Calculated properties

We ran r2SCAN+rVV10 on rhombohedral HgSTe₄Zn₄ (R3m) and found that its computed band gap is 0.22 eV.